DFT results

InGaZnO₄ in the amorphous state, In atom (neighbours O at 2.16, 2.17, 2.18, 2.19, 2.21 and 2.21 Å; nearest metal Ga at 2.96 Å; 3.85 Å from the defect) at interstitial H (charge 0; as H on metal; nearest metals Zn at 1.8 Å, Zn at 2.3 Å, In at 3.2 Å, Ga at 3.2 Å and In at 3.3 Å) by LAK on r²SCAN geometries (remark: a learned potential made the glass; the structure isn't a minimum in HSE06; this form is never the stable one in HSE06) → spin-up minus spin-down s-electron count in the atomic PAW sphere -0.001 electrons, p-electron spin moment of the atom within its PAW sphere -0.001 electrons, d-orbital spin population in the atom's PAW sphere 0.000 electrons